Relaxed structures from a DFT study of a Ga vacancy near the interface of SiO2 on the polar faces of GaN

They can include metastable forms and reference structures, such as a clean host or a free molecule. Learned potentials proposed many of the starting structures, and made any amorphous part.

A periodic cell (Ga78H6N75O73Si33, charge +1, net moment 2 μB), relaxed in r2SCAN:
265
Lattice="11.4786 0 0 -0.4415 11.4701 0 0.483 -0.349 25.1699" pbc="T T T"
N 2.282 8.862 0.424
N 8.444 7.218 0.499
N 4.587 11.128 0.572
N 9.373 4.194 0.681
N 6.241 4.898 0.727
N 3.216 5.748 0.689
N 0.106 6.487 0.699
N 5.4 8.036 0.656
N 1.003 3.479 0.835
N 10.695 9.573 0.814
N 7.713 10.374 0.82
N 1.867 0.465 0.852
N 10.309 1.201 0.889
N 7.192 1.94 0.874
N 4.102 2.739 0.953
Ga 1.87 7.071 1.241
Ga 10.243 7.745 1.235
Ga 4.061 9.367 1.19
Ga 3.709 0.895 1.317
Ga 11.114 4.748 1.347
Ga 8.008 5.444 1.25
Ga 4.99 6.223 1.341
Ga 7.187 8.569 1.304
Ga 1.011 10.097 1.318
Ga 6.747 0.129 1.357
Ga 8.971 2.443 1.417
Ga 2.756 4.013 1.416
Ga 0.553 1.718 1.494
Ga 5.876 3.199 1.503
Ga 9.445 10.903 1.475
N 8.063 5.504 3.24
N 1.896 7.058 3.222
N 10.25 7.787 3.226
N 4.089 9.33 3.19
N 6.754 0.134 3.321
N 3.676 0.901 3.306
N 11.147 4.734 3.307
N 4.987 6.269 3.282
N 7.191 8.55 3.257
N 1.018 10.081 3.275
N 0.582 1.691 3.414
N 8.956 2.446 3.371
N 5.874 3.199 3.416
N 2.766 3.99 3.352
N 9.418 10.859 3.4
Ga 1.913 0.39 3.945
Ga 9.377 4.245 3.946
Ga 6.315 5.008 3.947
Ga 3.217 5.787 3.915
Ga 0.121 6.537 3.878
Ga 8.507 7.271 3.912
Ga 5.413 8.062 3.888
Ga 2.35 8.824 3.904
Ga 10.738 9.551 3.927
Ga 7.637 10.328 3.946
Ga 4.545 11.09 3.924
Ga 10.289 1.18 4.01
Ga 7.198 1.911 3.988
Ga 4.088 2.689 3.968
Ga 1.001 3.487 3.983
N 1.904 0.393 5.909
N 7.199 1.922 5.932
N 4.097 2.698 5.923
N 1.007 3.473 5.923
N 9.386 4.239 5.904
N 6.314 5.004 5.893
N 3.238 5.779 5.861
N 0.138 6.539 5.854
N 8.515 7.281 5.882
N 5.435 8.056 5.858
N 2.36 8.832 5.866
N 10.754 9.568 5.884
N 7.652 10.333 5.907
N 4.56 11.095 5.889
N 10.303 1.167 5.963
Ga 6.766 0.134 6.53
Ga 3.673 0.898 6.512
Ga 8.964 2.447 6.539
Ga 5.879 3.221 6.524
Ga 2.778 4.009 6.505
Ga 11.158 4.757 6.502
Ga 8.061 5.503 6.548
Ga 4.998 6.278 6.534
Ga 1.918 7.046 6.486
Ga 10.283 7.802 6.509
Ga 7.189 8.555 6.529
Ga 4.125 9.314 6.536
Ga 1.029 10.081 6.538
Ga 9.43 10.829 6.533
Ga 0.602 1.681 6.552
N 2.768 4.024 8.444
N 1.945 7.049 8.423
N 6.784 0.136 8.495
N 3.681 0.9 8.474
N 0.625 1.684 8.544
N 8.969 2.432 8.488
N 5.883 3.218 8.48
N 11.158 4.758 8.452
N 8.052 5.49 8.516
N 5.018 6.262 8.485
N 10.275 7.82 8.476
N 7.207 8.566 8.5
N 4.148 9.315 8.496
N 1.036 10.088 8.519
N 9.458 10.819 8.499
Ga 4.081 2.731 9.01
Ga 0.169 6.562 9.006
Ga 1.951 0.382 9.138
Ga 10.296 1.149 9.073
Ga 7.195 1.933 9.108
Ga 1.024 3.527 9.088
Ga 9.403 4.225 9.1
Ga 3.255 5.783 9.148
Ga 8.511 7.279 9.076
Ga 2.371 8.803 9.112
Ga 7.685 10.336 9.095
Ga 4.574 11.109 9.079
Ga 6.281 4.986 9.2
Ga 5.474 8.01 9.221
Ga 10.772 9.556 9.204
N 4.019 2.746 10.899
N 0.247 6.575 10.883
N 10.348 1.14 11.021
N 9.414 4.174 11.039
N 8.375 7.06 11.043
O 7.806 10.592 10.97
N 7.177 1.924 11.072
N 0.976 3.539 11.099
N 3.266 5.746 11.074
N 5.42 7.98 11.125
N 2.391 8.834 11.065
N 4.584 11.125 11.082
N 6.215 4.912 11.232
N 10.859 9.575 11.215
N 1.991 0.432 11.262
Ga 0.603 1.724 11.399
Ga 4.199 9.283 11.43
Ga 3.8 1.029 11.645
Ga 8.987 2.392 11.647
Ga 5.752 3.096 11.638
Ga 11.133 4.883 11.58
Ga 6.814 0.123 11.662
Ga 1.985 7.012 11.742
Ga 2.783 4.016 11.757
Ga 7.997 5.266 11.784
Ga 9.515 10.842 11.786
Ga 4.968 6.323 11.924
Ga 10.649 7.736 11.91
Ga 1.151 10.071 11.861
N 8.722 7.87 11.965
O 10.779 5.949 13.127
O 4.936 2.005 13.156
H 2.765 3.838 13.28
H 1.748 6.942 13.253
O 8.947 2.166 13.432
O 6.349 11.109 13.393
O 8.278 5.237 13.551
O 1.321 9.642 13.631
O 9.642 11.199 13.558
O 4.79 6.388 13.777
Si 9.681 5.538 14.263
Si 9.556 1.017 14.374
Si 4.99 2.417 14.723
Si 6.949 -0.082 14.922
O 6.132 3.546 14.867
Si 2.197 9.38 14.941
O 3.104 8.038 14.976
O 3.266 10.646 15.028
O 10.181 4.267 15.103
Si 3.942 6.64 15.124
O 9.616 6.834 15.242
O 10.7 1.665 15.322
O 2.899 5.381 15.332
O 8.332 0.529 15.37
O 3.592 2.779 15.41
O 5.568 0.99 15.479
O 1.051 3.435 15.723
O 5.811 10.237 15.835
Si 10.956 3.14 15.951
Si 2.559 3.941 15.976
O 7.394 5.771 16.002
Si 4.391 10.986 16.103
Si 6.815 4.257 16.174
O 1.344 9.45 16.289
Si 8.527 6.883 16.425
O 4.798 6.757 16.545
O 7.916 3.224 16.728
O 8.106 8.436 16.655
O 10.356 9.872 16.915
O 5.616 4.389 17.258
O 10.382 3.166 17.487
Si 0.36 9.586 17.54
Si 8.889 9.558 17.538
O 2.702 4.017 17.56
O 3.909 11.004 17.595
O 7.926 10.836 17.745
O 9.141 6.399 17.841
Si 5.282 5.878 17.851
Si 8.847 3.097 18.065
O 0.409 8.194 18.375
O 0.84 10.82 18.5
O 6.635 6.335 18.667
O 8.539 1.719 18.839
Si 2.736 4.849 18.933
O 4.086 5.757 18.928
Si 7.916 0.243 19.042
O 9.246 9.095 19.049
Si 4.755 -0.095 19.149
O 6.316 0.272 19.131
O 8.418 4.286 19.089
O 1.455 5.823 19.087
Si 8.175 5.895 19.053
O 3.941 1.262 19.428
Si 0.96 7.279 19.596
Si 1.094 -0.149 20.048
O 2.763 3.699 20.05
O 3.932 10.078 20.041
O 2.251 8.014 20.234
O 1.546 1.385 20.323
Si 2.992 2.149 20.41
O 8.621 6.559 20.445
Si 9.347 10.039 20.376
O 8.033 10.986 20.384
O 10.579 11.084 20.41
O 11.243 7.046 20.679
Si 2.781 9.363 20.955
O 1.551 10.411 21.031
Si 9.777 7.306 21.308
O 9.503 8.897 21.488
O 3.802 2.237 21.799
O 5.34 0.092 22.279
O 3.197 8.955 22.47
Si 4.786 1.491 22.828
O 9.65 6.722 22.833
O 5.715 8.972 23.355
O 4.927 4.508 23.461
O 11.062 4.571 23.514
O 2.324 5.046 23.532
O 1.097 7.639 23.495
O 9.768 2.222 23.599
O 6.003 2.254 23.587
O 8.355 4.406 23.609
O 6.961 6.572 23.633
O 1.126 1.197 23.716
Ga 5.587 10.715 23.725
O 7.777 -0.244 23.767
O 4.257 6.933 23.779
O 8.312 8.641 23.809
Si 2.252 8.7 23.787
O 9.903 10.661 23.795
Ga 0.751 5.885 23.908
Si 8.514 7.055 23.935
O 1.581 10.19 23.876
O 3.712 0.955 23.986
Si 9.784 3.763 24.024
Ga 6.594 4.022 23.952
Ga 10.856 0.898 24.087
Si 3.772 5.397 24.059
Si 5.722 7.577 24.053
Si 8.437 10.178 24.219
Si 2.288 0.261 24.267
H 7.65 1.562 25.017
H 1.492 3.072 24.981
H 11.13 9.347 24.967
H 4.683 2.424 25.109

A periodic cell (Ga78H6N75O73Si33, charge -1), relaxed in r2SCAN:
265
Lattice="11.4786 0 0 -0.4415 11.4701 0 0.483 -0.349 25.1699" pbc="T T T"
N 2.282 8.893 0.416
N 8.447 7.254 0.49
N 4.589 11.16 0.562
N 9.373 4.228 0.667
N 6.243 4.932 0.715
N 3.217 5.78 0.685
N 0.106 6.518 0.694
N 5.403 8.067 0.652
N 1.872 0.499 0.84
N 1.005 3.515 0.825
N 10.698 9.608 0.8
N 7.715 10.405 0.798
N 10.31 1.234 0.875
N 7.192 1.974 0.86
N 4.105 2.775 0.94
Ga 1.87 7.101 1.249
Ga 10.247 7.781 1.24
Ga 4.063 9.399 1.196
Ga 3.714 0.932 1.321
Ga 8.01 5.479 1.254
Ga 4.993 6.255 1.348
Ga 7.19 8.602 1.308
Ga 1.013 10.131 1.322
Ga 6.752 0.163 1.356
Ga 8.971 2.479 1.415
Ga 2.758 4.046 1.422
Ga 11.113 4.78 1.352
Ga 0.555 1.755 1.488
Ga 5.878 3.236 1.504
Ga 9.445 10.936 1.47
N 8.066 5.546 3.23
N 1.899 7.095 3.215
N 10.254 7.826 3.216
N 7.193 8.589 3.247
N 4.091 9.367 3.183
N 6.756 0.174 3.308
N 3.683 0.943 3.294
N 2.77 4.03 3.347
N 11.147 4.773 3.299
N 4.991 6.307 3.28
N 1.022 10.118 3.265
N 0.586 1.732 3.396
N 8.957 2.491 3.356
N 5.878 3.244 3.408
N 9.419 10.898 3.383
Ga 1.917 0.432 3.945
Ga 3.22 5.827 3.931
Ga 0.123 6.575 3.891
Ga 8.512 7.313 3.923
Ga 5.417 8.101 3.901
Ga 2.352 8.859 3.913
Ga 10.739 9.591 3.934
Ga 4.547 11.13 3.93
Ga 10.291 1.223 4.005
Ga 7.2 1.954 3.992
Ga 4.095 2.73 3.978
Ga 1.002 3.527 3.99
Ga 9.377 4.29 3.96
Ga 6.324 5.051 3.966
Ga 7.638 10.368 3.951
N 0.141 6.58 5.845
N 1.912 0.439 5.886
N 10.302 1.219 5.933
N 7.2 1.971 5.919
N 4.108 2.745 5.918
N 1.011 3.516 5.913
N 9.386 4.294 5.902
N 6.329 5.058 5.901
N 3.242 5.825 5.864
N 8.523 7.332 5.871
N 5.44 8.1 5.856
N 2.363 8.866 5.86
N 10.756 9.614 5.871
N 7.648 10.378 5.891
N 4.558 11.138 5.88
Ga 6.766 0.184 6.535
Ga 3.673 0.945 6.524
Ga 8.969 2.496 6.55
Ga 5.891 3.275 6.543
Ga 2.78 4.051 6.518
Ga 11.162 4.801 6.524
Ga 1.911 7.084 6.513
Ga 10.289 7.846 6.537
Ga 4.126 9.356 6.55
Ga 1.034 10.128 6.538
Ga 9.428 10.884 6.53
Ga 0.601 1.719 6.557
Ga 8.077 5.572 6.598
Ga 5.004 6.324 6.558
Ga 7.2 8.598 6.552
N 2.778 4.067 8.439
N 1.932 7.081 8.442
N 6.773 0.198 8.479
N 3.685 0.956 8.469
N 0.629 1.713 8.505
N 8.966 2.487 8.469
N 5.899 3.287 8.486
N 11.17 4.793 8.453
N 8.078 5.585 8.549
N 5.023 6.313 8.497
N 10.297 7.867 8.466
N 7.208 8.621 8.495
N 4.141 9.359 8.496
N 1.051 10.141 8.486
N 9.441 10.884 8.459
Ga 4.098 2.787 9.019
Ga 10.291 1.196 9.129
Ga 7.207 1.989 9.118
Ga 1.031 3.541 9.096
Ga 9.407 4.273 9.132
Ga 0.154 6.59 9.072
Ga 2.355 8.842 9.125
Ga 7.682 10.397 9.083
Ga 4.57 11.157 9.085
Ga 1.948 0.426 9.15
Ga 6.318 5.061 9.236
Ga 3.258 5.825 9.17
Ga 8.532 7.39 9.228
Ga 5.486 8.066 9.24
Ga 10.763 9.638 9.18
N 4.062 2.798 10.903
O 7.705 10.587 10.937
N 10.324 1.219 11.007
N 9.405 4.218 11.037
N 0.255 6.521 10.967
N 7.176 1.967 11.072
N 1.034 3.513 11.059
N 3.273 5.78 11.086
N 8.636 7.22 11.123
N 5.394 8.033 11.138
N 2.359 8.855 11.067
N 10.834 9.581 11.093
N 4.565 11.167 11.07
N 1.99 0.448 11.245
N 6.285 5.005 11.254
Ga 0.553 1.705 11.392
Ga 4.158 9.328 11.427
Ga 3.788 1.076 11.636
Ga 5.8 3.18 11.623
Ga 11.162 4.788 11.616
Ga 6.795 0.178 11.651
Ga 9.013 2.42 11.656
Ga 2.785 4.04 11.749
Ga 10.498 7.719 11.717
Ga 8.11 5.505 11.781
Ga 1.96 7.028 11.782
Ga 1.055 10.078 11.825
Ga 4.98 6.358 11.92
Ga 9.146 10.018 12.064
N 8.804 8.119 12.445
O 4.918 1.979 13.145
H 2.788 3.854 13.274
H 1.812 6.954 13.297
O 8.92 2.087 13.438
O 11.101 5.313 13.356
O 6.321 11.095 13.375
O 8.408 5.159 13.528
O 9.545 11.052 13.52
O 1.317 9.645 13.603
O 4.771 6.359 13.785
Si 9.54 0.9 14.313
Si 9.808 5.298 14.293
Si 4.97 2.382 14.703
Si 6.936 -0.118 14.904
O 6.139 3.483 14.863
Si 2.179 9.354 14.903
O 3.103 8.021 15.01
O 3.245 10.623 15.005
Si 3.919 6.605 15.121
O 10.727 1.509 15.262
O 9.975 4.074 15.343
O 2.861 5.355 15.349
O 9.772 6.638 15.255
O 8.324 0.462 15.371
O 3.569 2.751 15.389
O 5.545 0.956 15.479
O 0.998 3.364 15.74
O 5.789 10.2 15.817
Si 2.51 3.895 15.945
Si 10.918 2.957 15.98
O 7.449 5.665 16.008
Si 4.372 10.952 16.073
Si 6.839 4.165 16.172
O 1.333 9.422 16.268
Si 8.632 6.752 16.372
O 4.796 6.7 16.544
O 8.193 8.315 16.583
O 7.861 3.084 16.788
O 10.356 9.853 16.928
O 5.618 4.323 17.237
O 10.377 2.877 17.542
O 2.685 3.95 17.534
Si 8.889 9.461 17.499
Si 0.367 9.561 17.52
O 3.875 10.95 17.567
O 7.889 10.713 17.736
Si 5.294 5.806 17.828
O 9.175 6.313 17.842
Si 8.833 2.952 18.086
O 0.421 8.182 18.387
O 0.858 10.798 18.478
O 6.651 6.237 18.665
O 8.477 1.602 18.897
Si 2.73 4.794 18.893
O 4.095 5.678 18.912
Si 7.874 0.117 19.034
O 1.459 5.786 19.037
Si 8.198 5.798 19.03
O 9.231 8.99 19.016
Si 4.708 -0.151 19.115
O 6.277 0.159 19.126
O 8.459 4.189 19.087
O 3.92 1.223 19.397
Si 0.962 7.226 19.578
Si 1.065 -0.204 20.025
O 2.714 3.649 20.021
O 3.863 10.046 20.031
O 1.542 1.315 20.345
O 2.253 7.934 20.252
Si 9.334 9.951 20.328
O 10.535 11.038 20.332
Si 2.977 2.107 20.386
O 8.634 6.467 20.435
O 7.989 10.848 20.372
O 11.251 6.961 20.664
Si 2.737 9.309 20.951
O 1.467 10.311 21.016
Si 9.783 7.234 21.285
O 9.539 8.831 21.452
O 3.813 2.23 21.758
O 5.332 0.092 22.279
O 3.184 8.946 22.466
Si 4.792 1.505 22.809
O 9.646 6.708 22.831
O 5.72 8.995 23.351
O 6.013 2.274 23.549
O 4.917 4.518 23.465
O 11.068 4.592 23.503
O 2.324 5.089 23.524
O 1.076 7.676 23.501
O 9.779 2.25 23.581
O 8.35 4.412 23.59
O 6.969 6.603 23.63
O 7.779 -0.22 23.744
O 1.13 1.226 23.702
Ga 5.59 10.736 23.733
O 4.272 6.951 23.771
Si 2.242 8.727 23.793
O 8.335 8.673 23.776
O 9.906 10.695 23.769
Ga 6.592 4.041 23.949
Ga 0.746 5.916 23.913
Si 8.521 7.089 23.93
O 1.597 10.229 23.857
O 3.712 1.001 23.972
Si 9.784 3.789 24.017
Ga 10.861 0.928 24.082
Si 3.773 5.423 24.063
Si 5.729 7.603 24.056
Si 8.443 10.208 24.201
Si 2.294 0.297 24.261
H 7.651 1.596 25.004
H 1.495 3.114 24.972
H 11.135 9.377 24.954
H 4.675 2.459 25.097

A periodic cell (Ga78H6N75O73Si33, charge +2, net moment 1 μB), relaxed in r2SCAN:
265
Lattice="11.4786 0 0 -0.4415 11.4701 0 0.483 -0.349 25.1699" pbc="T T T"
N 2.284 8.861 0.415
N 8.446 7.219 0.488
N 5.403 8.034 0.644
N 4.59 11.124 0.557
N 9.372 4.195 0.67
N 6.242 4.9 0.718
N 3.22 5.75 0.677
N 0.107 6.488 0.685
N 1.869 0.464 0.843
N 1.005 3.482 0.819
N 10.695 9.573 0.802
N 7.714 10.37 0.805
N 10.309 1.202 0.877
N 7.19 1.941 0.863
N 4.104 2.742 0.94
Ga 8.008 5.446 1.23
Ga 1.871 7.07 1.218
Ga 10.243 7.745 1.211
Ga 4.065 9.365 1.17
Ga 6.749 0.127 1.333
Ga 3.713 0.896 1.287
Ga 11.113 4.748 1.323
Ga 4.993 6.225 1.327
Ga 7.188 8.567 1.285
Ga 1.012 10.097 1.298
Ga 8.97 2.444 1.395
Ga 2.757 4.015 1.396
Ga 0.555 1.721 1.469
Ga 5.877 3.202 1.489
Ga 9.444 10.904 1.454
N 8.061 5.511 3.228
N 1.897 7.06 3.206
N 10.249 7.792 3.211
N 7.188 8.553 3.246
N 4.09 9.332 3.184
N 6.752 0.138 3.309
N 3.68 0.907 3.289
N 2.767 3.995 3.338
N 11.145 4.737 3.291
N 4.989 6.275 3.277
N 1.019 10.083 3.261
N 0.582 1.697 3.394
N 8.951 2.454 3.356
N 5.874 3.208 3.408
N 9.412 10.863 3.386
Ga 0.122 6.539 3.846
Ga 1.916 0.397 3.911
Ga 4.089 2.694 3.945
Ga 9.374 4.254 3.922
Ga 6.318 5.014 3.932
Ga 3.216 5.792 3.894
Ga 8.507 7.278 3.889
Ga 5.414 8.067 3.875
Ga 2.349 8.824 3.88
Ga 10.736 9.556 3.898
Ga 7.631 10.331 3.922
Ga 4.543 11.096 3.901
Ga 10.287 1.189 3.975
Ga 7.195 1.915 3.966
Ga 1.001 3.492 3.955
N 3.236 5.788 5.85
N 0.138 6.541 5.827
N 1.906 0.404 5.881
N 10.296 1.182 5.933
N 7.192 1.929 5.919
N 4.1 2.708 5.91
N 1.008 3.48 5.902
N 9.378 4.256 5.891
N 6.319 5.018 5.894
N 8.517 7.294 5.87
N 5.438 8.064 5.869
N 2.357 8.832 5.855
N 10.748 9.58 5.862
N 7.638 10.334 5.898
N 4.552 11.102 5.881
Ga 6.757 0.143 6.507
Ga 3.668 0.911 6.488
Ga 0.599 1.686 6.509
Ga 8.957 2.461 6.504
Ga 5.878 3.232 6.504
Ga 2.777 4.015 6.478
Ga 11.157 4.762 6.468
Ga 8.067 5.528 6.539
Ga 4.991 6.28 6.509
Ga 1.907 7.045 6.464
Ga 10.29 7.806 6.471
Ga 7.201 8.556 6.521
Ga 4.114 9.325 6.508
Ga 1.027 10.095 6.49
Ga 9.417 10.847 6.481
N 2.772 4.035 8.423
N 11.158 4.754 8.421
N 1.931 7.042 8.416
N 10.309 7.832 8.434
N 9.424 10.85 8.449
N 6.768 0.149 8.486
N 3.675 0.917 8.462
N 0.619 1.683 8.503
N 8.956 2.452 8.458
N 5.884 3.243 8.476
N 8.062 5.531 8.533
N 5.008 6.27 8.488
N 7.219 8.56 8.542
N 4.127 9.324 8.501
N 1.037 10.109 8.476
Ga 10.288 1.174 9.018
Ga 4.081 2.747 8.992
Ga 1.026 3.519 9.042
Ga 0.172 6.532 9.007
Ga 1.942 0.393 9.111
Ga 7.191 1.951 9.084
Ga 9.409 4.234 9.066
Ga 3.238 5.788 9.135
Ga 5.458 8.029 9.117
Ga 2.33 8.801 9.077
Ga 10.758 9.615 9.094
Ga 7.672 10.36 9.078
Ga 4.56 11.13 9.058
Ga 6.297 5.007 9.18
Ga 8.561 7.297 9.167
N 4.025 2.77 10.889
N 0.124 6.571 10.928
N 10.33 1.161 10.967
N 0.997 3.519 11.025
N 9.422 4.178 11
N 2.312 8.814 11.034
O 7.746 10.566 10.973
N 7.172 1.944 11.056
N 3.22 5.8 11.073
N 5.229 7.946 11.096
N 10.723 9.565 11.109
N 4.558 11.145 11.085
N 1.954 0.398 11.242
Ga 10.082 7.721 11.188
N 6.261 4.972 11.258
Ga 0.596 1.719 11.357
Ga 4.052 9.369 11.432
Ga 3.752 1.053 11.644
Ga 8.989 2.395 11.622
Ga 5.755 3.106 11.644
Ga 11.16 4.819 11.619
Ga 6.79 0.162 11.667
Ga 2.756 4.021 11.738
Ga 9.476 10.888 11.733
Ga 8.065 5.231 11.793
Ga 1.836 7.024 11.789
Ga 1.021 10.013 11.851
Ga 4.902 6.228 11.997
O 4.941 2.042 13.145
H 2.765 3.889 13.262
H 1.768 6.947 13.302
N 8.288 8.477 13.297
O 8.991 2.211 13.409
O 11.201 5.262 13.366
O 6.322 11.165 13.397
O 8.543 5.526 13.456
O 9.626 11.228 13.502
O 1.362 9.672 13.599
N 7.28 8.413 13.716
O 4.817 6.33 13.809
Si 9.926 5.392 14.316
Si 9.575 1.041 14.355
Si 4.995 2.46 14.719
O 6.194 3.539 14.846
Si 6.935 -0.02 14.931
O 3.176 8.069 14.91
Si 2.229 9.392 14.912
O 3.283 10.67 14.999
Si 3.949 6.647 15.146
O 8.337 0.573 15.341
O 10.744 1.621 15.31
O 9.942 4.129 15.312
O 9.884 6.707 15.29
O 3.577 2.844 15.351
O 2.867 5.428 15.352
O 5.552 1.03 15.482
O 0.996 3.491 15.761
O 5.819 10.287 15.841
Si 10.926 3.073 16.028
Si 2.525 3.972 15.973
O 7.545 5.695 15.959
Si 4.383 11.008 16.103
Si 6.886 4.219 16.181
O 1.399 9.415 16.271
Si 8.716 6.771 16.414
O 4.832 6.773 16.539
O 8.262 8.328 16.601
O 7.88 3.122 16.803
O 10.422 9.855 16.9
O 5.644 4.404 17.203
O 2.743 3.995 17.546
Si 8.963 9.488 17.51
Si 0.419 9.561 17.53
O 10.384 3.009 17.572
O 3.87 11.003 17.582
O 7.971 10.75 17.711
Si 5.325 5.874 17.836
O 9.233 6.296 17.867
Si 8.836 3.001 18.125
O 0.462 8.17 18.368
O 0.899 10.797 18.484
O 6.695 6.305 18.633
O 8.521 1.624 18.89
Si 2.779 4.828 18.921
O 4.131 5.737 18.911
Si 7.927 0.132 19.021
O 9.308 9.022 19.021
Si 4.756 -0.134 19.138
O 6.328 0.153 19.075
O 8.423 4.218 19.124
O 1.496 5.798 19.063
Si 8.219 5.833 19.058
O 3.995 1.247 19.447
Si 0.991 7.241 19.59
Si 1.112 -0.174 20.027
O 2.8 3.677 20.033
O 3.92 10.045 20.028
O 1.576 1.356 20.305
O 2.27 7.97 20.257
Si 9.385 9.977 20.345
Si 3.017 2.128 20.404
O 8.646 6.513 20.449
O 8.035 10.866 20.36
O 10.587 11.06 20.355
O 11.271 6.982 20.664
Si 2.779 9.336 20.955
O 1.539 10.373 21.027
Si 9.811 7.26 21.299
O 9.565 8.855 21.471
O 3.795 2.232 21.81
O 5.352 0.093 22.257
O 3.206 8.96 22.476
Si 4.793 1.485 22.822
O 9.672 6.701 22.835
O 5.73 8.967 23.341
O 4.931 4.504 23.45
O 11.075 4.551 23.508
O 2.327 5.044 23.523
O 1.098 7.636 23.486
O 6.004 2.248 23.59
O 9.76 2.214 23.595
O 8.358 4.404 23.601
O 6.97 6.569 23.622
O 1.133 1.2 23.709
Ga 5.595 10.71 23.698
O 7.782 -0.244 23.759
O 4.264 6.93 23.767
O 8.328 8.638 23.786
Si 2.249 8.699 23.779
O 9.911 10.658 23.786
Ga 6.598 4.019 23.934
Ga 0.752 5.881 23.887
Si 8.524 7.052 23.918
O 1.569 10.185 23.874
O 3.726 0.93 23.983
Si 9.785 3.757 24.011
Si 3.776 5.395 24.043
Si 5.73 7.572 24.037
Ga 10.861 0.896 24.067
Si 8.443 10.174 24.199
Si 2.29 0.256 24.254
H 7.645 1.565 25.006
H 1.495 3.077 24.964
H 11.132 9.35 24.955
H 4.693 2.431 25.096
